Simulation summary

Formula & Space group & Theory & Result \\
\hline
orthorhombic Rb2EuI4 & #55 & r²SCAN+rVV10 & ΔE to next VB (same spin) 0.00 eV; energy separation between the spin-up and spin-down valence-band maxima 2.69 eV \\
monoclinic Cu2O(SeO4) & #15 & r2SCAN & ΔE to next VB (same spin) 0.15 eV \\
triclinic LiCmW2O8 & #2 & r2SCAN & ΔE to next VB (same spin) 0.25 eV \\
orthorhombic MnSO3·3H2O & #19 & r²SCAN+U+rVV10 & ΔE to next VB (same spin) 0.00 eV \\
CsRb3Np2S6 & C2/m & r²SCAN+rVV10 & ΔE to next VB (same spin) 0.02 eV \\
monoclinic Cr2S3 (chromic sulfide) & #11 & r2SCAN & ΔE to next VB (same spin) 0.02 eV \\
monoclinic TcP2O7 & #4 & r2SCAN & ΔE to next VB (same spin) 0.00 eV \\
orthorhombic KAuNpTe3 & #63 & r²SCAN+rVV10 & ΔE to next VB (same spin) 0.06 eV \\